DFT results

compound & symmetry & system & method & remark & ⁹¹Zr isotropic hyperfine coupling constant [MHz] \\
\hline
monoclinic hafnium zirconate & #7 & La-for-Zr substitution, polar orthorhombic phase, Hf and Zr in alternate (001) planes, charge +1, spin 1, about C1 symmetry, nucleus: Zr with 7 O at 2.02 to 2.28 Å, 6.76 Å from the atom with the most spin & HSE06 & a lower, rearranged state exists; the defect's images may have set the spin's place; the isotropic part is numerically unsure by about 3 MHz; the isotropic part lacks core polarization & 8.24 \\
monoclinic zirconium oxide & - & complex of the H interstitial and the F interstitial, charge +1, spin 1/2, about C1 symmetry, nucleus: Zr with 7 O at 2.05 to 2.28 Å, 4.29 Å from the atom with the most spin & r2SCAN on HSE06 geometries & the isotropic part is numerically unsure by about 3 MHz; the isotropic part lacks core polarization; in a test radical the isotropic part was over 25% off the all-electron value & -9.58 \\
ZrSiO4 & I41/amd & vacancy of Si, charge -3, spin 1/2, about Cs symmetry, nucleus: Zr with 8 O at 1.98 to 2.41 Å, 2.15 Å from the atom with the most spin & PBEsol on HSE06 geometries & this charge is never the stable one; the isotropic part is numerically unsure by about 3 MHz; the isotropic part lacks core polarization & -6.13 \\